DFT results

Rb2SnAs2O6 [R-3m], element: As / r²SCAN+rVV10 / As EFG V$_{zz}$ -25.46 10²¹ V/m² / η$_{Q}$(As) 0.00 / nuclear quadrupole coupling constant (NQCC) of ⁷⁵As 191.5 MHz / nuclear quadrupole resonance frequency of arsenic-75 95.7 MHz
ThAsS [P4/nmm, No. 129], element: As / r²SCAN with spin-orbit coupling / As EFG V$_{zz}$ -20.68 10²¹ V/m² / η$_{Q}$(As) 0.00 / nuclear quadrupole coupling constant (NQCC) of ⁷⁵As 155.5 MHz / nuclear quadrupole resonance frequency of arsenic-75 77.8 MHz
Ru$_{2}$SrAs$_{2}$ [I4/mmm, No. 139] / DFT-r2SCAN / As EFG V$_{zz}$ 3.09 10²¹ V/m² / η$_{Q}$(As) 0.00 / nuclear quadrupole resonance frequency of arsenic-75 11.6 MHz / nuclear quadrupole coupling constant (NQCC) of ⁷⁵As 23.2 MHz
gray arsenic / DFT-r2SCAN / As EFG V$_{zz}$ -6.42 10²¹ V/m² / η$_{Q}$(As) 0.00 / nuclear quadrupole resonance frequency of arsenic-75 24.1 MHz / nuclear quadrupole coupling constant (NQCC) of ⁷⁵As 48.3 MHz